First-principles data

compound & symmetry & system & theory & result \\
\hline
Ca2PbBr6 & #12 & biaxial ε_∥ = +2.4%, (001) plane & RS-DDH+SOC & theoretical smallest direct gap 4.655 eV \\
BaWS4 & I41/a & - & DFT-LDA & theoretical VBM–CBM gap 1.31 eV \\
Ge2Si & Imm2 & - & GGA-PBEsol & theoretical smallest direct gap 0.978 eV \\
Cr4Mg & #2 & - & r²SCAN & DOS near E_F (about ±0.4 eV) 0.846 states/eV per atom \\